Simulation summary

CH<sub>2</sub>OH* on Rh(211) at an acac precoverage of 1.7 nm⁻², 1.78 nm² cell, acac: acetylacetonate
functional: rev-vdW-DF2
remark: this method missed its lab check on clean surfaces; the clean surface's cell may differ in width
change in adsorption energy from the clean surface (positive if weaker): 0.03 eV

bromellite (beryllia), complex of a hydrogen interstitial defect and oxygen-site fluorine, charge -2, Cs symmetry, local vibrational mode: the highest of 3
functional: PBEsol at r2SCAN's lattice
harmonic wavenumber (104-site cell, one k-point): 2013 cm-1

amorphous In-Ga-Zn oxide (In:Ga:Zn = 1:4:1), O atom (bonded to 1 In and 3 Ga; to 1 In and 2 Ga without the defect; 2.65 Å from the defect) at an O vacancy holding two H (charge 0; as two H on metals; the missing O was bonded to 2 Ga and 1 Zn; nearest metals Ga at 1.8 Å, Ga at 2.4 Å, Zn at 2.6 Å, Ga at 3.0 Å and Ga at 3.6 Å)
functional: r²SCAN
remark: such values missed their lab check; a learned potential made the glass; includes a lasting rearrangement of the glass
quadrupole coupling C_Q of ¹⁷O: -1.68 MHz
field-gradient asymmetry η: 0.71

the aqueous conversion of [Cr(C2H8N2)2(H2O)2]³⁺ (octahedral, quartet, ligand bound by 4 amine N) to [Cr(C2H9N2)2(OH)2(H2O)2]³⁺ (octahedral, quartet, ligand bound by 2 amine N, protonated at amine N ×2), balanced by liquid water; ligand, in any protonation state: ethylenediamine
functional: r2SCAN-D4/SMD//B3LYP-D4 with no outer waters
remark: not checked against measurements
standard Gibbs energy change at 25 °C: 12.9 kJ/mol

shorted thin-film capacitor of wurtzite-structured ZnO(0001) with C-terminated TiC(111) as top and bottom electrodes, 8-cation-layer film, NaCl-type TiC coherently strained to it, single domain, atomically abrupt interfaces, polarization pointing from layer 1 to the last layer
functional: r2SCAN+rVV10
remark: not checked against measurements; the electrode is strained by up to 5.7%; an electrode reconstructed
mean cation Bader charge in cation plane 7: 1.27 e
mean cation Bader charge in cation plane 8: 1.21 e

first transition state in the aqueous cleavage of the Si-N bond of Si(OH)<sub>3</sub>-NHSiH<sub>3</sub> (a cluster model of silicon nitride) by water, 1 further explicit water, in pure water, associative path; at this point: Si-O forms and 2 H transfers
functional: ωB97M-V/SMD//B3LYP-D4
Si-N Wiberg bond order (bond to the leaving group): 0.43
intrinsic atomic orbital charge on the central Si: 1.84 e
intrinsic atomic orbital charge on the leaving N: -0.94 e
Si-O Wiberg bond order (forming bond): 0.36

transition state of the gas-phase ligand exchange WH2Cp2 + TiCl4 → WHCp2Cl + TiHCl3, along the singlet reaction coordinate
functional: ωB97X-D3(BJ)
Ti-H distance (forming bond): 1.63 Å
Ti-H Mayer bond order (forming bond): 0.75

pre-reaction complex of the gas-phase protolysis MoBr<sub>4</sub> + H<sub>2</sub>O<sub>2</sub> → Mo(OOH)Br<sub>3</sub> + HBr, spin multiplicity 3
functional: ωB97X-D3(BJ)
H-Br distance (bond that the reaction forms): 2.41 Å
H-Br Mayer bond order (bond that the reaction forms): 0.07

reaction Ni(dmap)2(g) + 2 AlH(CH3)2(g) → Ni(s) + 2 Al(dmap)(CH3)2(g) + H2(g), dmap: 1-dimethylamino-2-propoxide
functional: ωB97M-V with measured sublimation enthalpies
remark: this method missed its lab check
reaction enthalpy at 298 K: -5.34 eV

fluorinated anatase TiO2(101), with 5.2 terminal F and 5.2 bridging F per nm², surface F atom (bonded to Mo of the adsorbate; 0.4 Å above the adsorbate-free surface's top heavy atom) beside reacted MoO2Cl2 (turned into Cl2FMoO2 (with F from the slab, on F and Ti)), coverage 0.86 per nm²
functional: r2SCAN on r2SCAN+rVV10 geometries
remark: other products may be lower
Bader charge of F (ground state): -0.58 e
Bader charge of F (with the core hole, counting its charge): 0.03 e

amorphous InGaZnO_x (In/Ga/Zn molar ratio 3/1/1), In atom (bonded to 6 O; 3.87 Å from the defect) at an O vacancy (charge +2; the missing O was bonded to 2 In and 2 Zn; nearest metals Zn at 2.2 Å, In at 2.5 Å, Zn at 2.6 Å, In at 2.7 Å and Zn at 3.6 Å)
functional: LAK on r2SCAN geometries
remark: such values missed their lab check, which had only other elements; a learned potential made the glass
quadrupole coupling C_Q of ¹¹⁵In: 139 MHz

*CH<sub>3</sub>CHCH<sub>2</sub> → *CH<sub>2</sub>CHCH<sub>2</sub> + *H on Ni<sub>2</sub>Al<sub>3</sub>(10-11) (Al-terminated)
functional: rev-vdW-DF2
C-H distance in the transition state (breaking bond): 1.73 Å
magnitude of the transition state's imaginary frequency (rigid slab): 649 cm-1
net Bader charge on the adsorbate in the transition state: -1.43 e
zero-point correction to the forward barrier: -0.15 eV

gallium(III) nitride (GaN), complex of nitrogen-site sulfur and gallium-site manganese, ground-state structure at each charge state q
functional: HSE
remark: its two charges lie on unlike sites or axes; not checked against measurements
transition level above the valence band top at a hydrostatic volume change of -1.5% (+1/0): 1.280 eV
transition level above the valence band top at a hydrostatic volume change of +1.5% (+1/0): 1.201 eV
transition level above the valence band top at -2% biaxial strain in the (001) plane (+1/0): 1.219 eV
transition level above the valence band top at +2% biaxial strain in the (001) plane (+1/0): 1.139 eV
transition level above the valence band top at -1% strain under uniaxial stress along [100] in the most favourable orientation (+1/0): 1.221 eV
transition level above the valence band top at +1% strain under uniaxial stress along [100] in the most favourable orientation (+1/0): 1.240 eV

aluminum nitride (AlN), complex of aluminum-site silicon and aluminum-site calcium, charge 0, C1 symmetry, local vibrational mode: the only one, mainly a stretch of N-Si
functional: PBEsol at r2SCAN's lattice
remark: may lie within the host's longitudinal optical band
harmonic wavenumber: 909 cm-1

amorphous InGaO_x (In/Ga = 2/1), O atom (of a hydroxyl; neighbours In at 2.09 Å (which has 7 O), In at 2.19 Å (6 O), In at 2.36 Å (6 O); H at 1.006 Å; 1.01 Å from the defect) at interstitial H (charge +1; as a hydroxyl; nearest metals In at 2.3 Å, In at 2.5 Å, In at 2.8 Å, In at 2.8 Å and In at 2.8 Å)
functional: r2SCAN with a full core hole
remark: such values missed their lab check; a learned potential made the glass
shift of the onset of the O K-edge absorption (relative to the same atom without the defect): 2.00 eV
shift of the centroid of the O K-edge absorption (relative to the same atom without the defect): 1.39 eV

MgZnO2 in Pmc21, Ta on Zn's site, an ordered alloy
functional: HSE
remark: a lower state may be missing
zero phonon line (hole capture at charge +2): 3.11 eV
relaxation energy (hole capture at charge +2): 0.46 eV
mean phonon energy (hole capture at charge +2): 58 meV
lower bound on the Huang Rhys factor (hole capture at charge +2): 7.9
classical barrier to nonradiative capture (hole capture at charge +2): 3.79 eV
emission peak if radiative (hole capture at charge +2): 2.65 eV

amorphous InGaZnO_x (In/Ga/Zn molar ratio 1/1/2), O atom (neighbours Zn at 1.87 Å (which has 4 O), Zn at 1.90 Å (4 O), In at 2.09 Å (5 O)), defect-free, melt-quenched sample 8, broadened by 1 eV, energy scale aligned to the experimental peak of ZnO
functional: r2SCAN with a full core hole
remark: such values missed their lab check; a learned potential made the glass
onset of the O K-edge absorption (where the cross-section reaches 0.25 Mb): 531.74 eV
centroid of the O K-edge absorption (over 528 to 548 eV): 538.37 eV
peak energy of the O K-edge absorption (1st of 5 peaks): 533.2 eV
peak energy of the O K-edge absorption (2nd of 5 peaks): 536.7 eV
peak energy of the O K-edge absorption (3rd of 5 peaks): 538.5 eV
peak energy of the O K-edge absorption (4th of 5 peaks): 541.7 eV

amorphous In-Ga-Zn oxide (In:Ga:Zn = 2:1:1), 99 O atoms, defect-free, quenched sample 8
functional: r²SCAN
remark: such values missed their lab check; a learned potential made the glass
mean size of the quadrupole coupling C_Q of ¹⁷O (over all): 3.18 MHz
mean size of the quadrupole coupling C_Q of ¹⁷O (over the 31 bonded to 3 metals): 4.60 MHz
mean size of the quadrupole coupling C_Q of ¹⁷O (over the 66 bonded to 4 metals): 2.52 MHz

rutile stannic oxide in P4<sub>2</sub>/mnm, complex of tin-site zinc and tin-site gallium, charge -2, spin 1/2, about Cs symmetry, nucleus: Sn with 6 O at 1.99 to 2.11 Å, 3.71 Å from the atom with the most spin
functional: HSE
net spin on the atom (in its Voronoi cell): 0.000 electrons

a Si vacancy near the interface of pseudomorphic Si on Si0.75Ge0.25(001), 7.6 Å into the Si0.75Ge0.25 from interface 1, at a site bonded to 1 Ge + 3 Si
functional: r²SCAN
remark: one site in one model; a broken-symmetry spin state; the same calculation in HSE06 missed its lab check
effective correlation energy U (charge +1): 0.12 eV
effective correlation energy U (charge 0): 0.43 eV
effective correlation energy U (charge -1): 0.28 eV

amorphous Ga-Zn oxide (Ga:Zn = 2:1), Ga atom (bonded to 4 O; 3.47 Å from the defect) at an O vacancy holding one H (charge +1; as H on metal; the missing O was bonded to 3 Ga; nearest metals Ga at 1.6 Å, Ga at 2.7 Å, Ga at 3.2 Å, Ga at 3.4 Å and Zn at 3.4 Å)
functional: HSE06 on r2SCAN geometries
remark: such values missed their lab check; a learned potential made the glass; the sign means little, as η is near 1
quadrupole coupling C_Q of ⁷¹Ga: 14.5 MHz

substrate-free Hf<sub>0.5</sub>Zr<sub>0.5</sub>O<sub>2</sub> film 6 cation layers thick, cut parallel to the (001) plane of the monoclinic P21/c crystal, Hf and Zr planes in alternation, 2×1 cell, bare slab, 1 Sr substituted for Hf and 1 O vacancy per 53 Å² cell, dopants in the next-to-surface cation layer of the pre-doping lower-vacuum-level face
functional: PBEsol on r2SCAN+rVV10 geometries
remark: the same calculation in r2SCAN+rVV10 missed its lab check; includes a lasting rearrangement of the host
segregation energy from the film's middle (negative if favorable): -0.821 eV per Sr

α-cristobalite SiO2(101) with 4.9 single silanols per nm², band of the bend of OH bonded to Si (one mode per cell) at the reacting site before the step O-HfCl(OH)2* + H2O → O-Hf(OH)3* + HCl (earlier: HfCl4 binds at O-H and loses Cl as HCl, then H2O replaces the grafted group's Cl with OH, releasing HCl (twice)), 1.6 nm² cell
functional: rev-vdW-DF2
remark: such values missed their lab check in r2SCAN+rVV10
harmonic wavenumber: 1036 cm-1

β-Si<sub>3</sub>N<sub>4</sub>(10-10) terminated by 4.5 NH<sub>2</sub> and 4.5 NH per nm², after substitution of 1.5 NH<sub>2</sub> per nm² by F, 1.32 nm^2 surface supercell
functional: r2SCAN+rVV10
remark: from a provisional projection
mean ICOHP of the intact back bonds to N before the modification (surface Si bonded to 1 F of the added atoms): -8.15 eV
mean ICOHP of the intact back bonds to N after the modification (surface Si bonded to 1 F of the added atoms): -8.57 eV

clean monoclinic ZrO<sub>2</sub>(-111) surface, ligand transfer O* + Htfac → O-H* + tfac* (tfac = trifluoroacetylacetonate), which hands tfac to a top Zr atom (originally bonded to 6 O), 1.33 nm^2 surface supercell
functional: RPBE//r2SCAN+rVV10
remark: not checked against measurements
adsorption energy before reaction (negative if bound): 0.28 eV
reaction energy (from the separated reactants to the product): -0.34 eV
reaction energy (from the separated reactants to the product, in the surface's lowest form found): -0.86 eV

an O vacancy near the interface of SiO2 on Si0.75Ge0.25(001) strained to Si, 2.0 Å into the amorphous SiO2 from interface 1, total charge 0, reaction: Si-Si + NH3 → Si-NH2 + H-Si
functional: HSE
remark: one path at one site in one model; an end point may not be fully relaxed; not checked against measurements
energy of the initial state relative to the neutral site alone and NH3 in the gas: 0.18 eV

protonolysis reaction MoH<sub>3</sub>Cl(g) + H<sub>2</sub>(g) → MoH<sub>4</sub>(g) + HCl(g)
functional: transition-state theory with Eckart tunneling on ωB97M-V//ωB97X-D3(BJ)
remark: this method missed its lab check on rates
log10 of the reaction probability per collision (100 °C, high-pressure limit): -21.0
log10 of the reaction probability per collision (200 °C, high-pressure limit): -16.9
log10 of the reaction probability per collision (300 °C, high-pressure limit): -14.2
log10 of the reaction probability per collision (400 °C, high-pressure limit): -12.3

gas-phase dissociative electron attachment e⁻ + MgCp(SiH3) → Mg(SiH3)⁻ + Cp
functional: CCSD(T)//ωB97X-D3(BJ)
remark: not checked against measurements
thermochemical threshold energy at 0 K: 2.44 eV

HfZrO4 in Pc, Y on Zr's site next to a vacancy of O, polar orthorhombic phase, Hf and Zr in alternate (001) planes, charge 0, spin 1/2, on the O site with 1 Hf and 2 Zr at a mean 2.11 Å, about C1 symmetry, nucleus: O with 2 Hf at 2.08 to 2.16 Å, 1 Zr at 2.13 Å and 1 Y at 3.00 Å, 4.78 Å from the atom with the most spin
functional: HSE
net p spin on the atom (in its PAW sphere): 0.014 electrons

a-InGaZnO<sub>4</sub> (low density, 5.53 g/cc), O atom (bonded to 2 Ga and 1 Zn; 2.48 Å from the defect) at an O vacancy with one H 4.3 Å away (charge +1; as H on metal; the missing O was bonded to 3 Ga and 1 Zn; the metals nearest to the vacant site are Ga at 2.1 Å, Zn at 2.2 Å, Ga at 2.4 Å, Ga at 2.5 Å and Ga at 3.1 Å)
functional: HSE06 on r2SCAN geometries
remark: such values missed their lab check; a learned potential made the glass; the structure isn't a minimum in HSE06
quadrupole coupling C_Q of ¹⁷O: 5.63 MHz

C in Fd-3m, B on C's site next to a vacancy of C, net spin 1 μB at charge -2 and 0 μB at charge -3
functional: HSE
remark: the pair isn't bound at some charges; an unsure charge correction
transition level above valence band (-2/-3): 5.13 eV
transition level below conduction band (-2/-3): 0.17 eV

Si(001)/SiO<sub>2</sub>/HfO<sub>2</sub> stack, O atom (bonded to 3 Hf at 1.97 to 2.08 Å; 3.0 Å from the defect's centre; 0.6 Å into the amorphous HfO2 from the SiO2/HfO2 interface nearest the channel's upper face) at an O vacancy (charge +2; 1.6 Å into the amorphous HfO2 from the SiO2/HfO2 interface nearest the channel's upper face) in a stack
functional: PBEsol ΔSCF on HSE06 geometries
remark: atoms' shifts narrowly missed their lab check; one small model of the interface; includes a wider rearrangement of the stack; atoms move off their sites; the defect has rebonded away from its first site; a final state kept from drawing electrons into an empty level; includes this model's interface dipole
final-state (screening) part of the O 1s shift (relative to the mean line inside the amorphous SiO2 on the channel's upper face without the defect): -1.01 eV